1. silicon dangling bond back-bonded to three silicon atoms near the interface of HfSiO4 with Si(001), 0.6 Å into the Si from interface 1, the upper (001) face of Si against HfSiO4, total charge -1, reaction: Si-H + H in a bond of the channel → bare Si + H2: HSE06 (remark: one path at one site in one model; the bonds that change differ from those named; an end point may not be fully relaxed; this method missed its lab check) energy of the initial state relative to the neutral dangling bond alone, H2 in the gas and an electron at the conduction edge of Si -0.05 eV, energy of the transition state relative to the neutral dangling bond alone, H2 in the gas and an electron at the conduction edge of Si 0.87 eV, energy of the final state relative to the neutral dangling bond alone, H2 in the gas and an electron at the conduction edge of Si -0.03 eV